DFT results

| crystal | space group | method | result |
|---|---|---|---|
| HfNbRh6 | P4/mmm, No. 123 | PBEsol | resistivity ρ at 300 K 8.9 μΩ·cm |
| Sr3PbS4 | Pmmm, No. 47 | r2SCAN | heat of formation -2.04 eV per atom |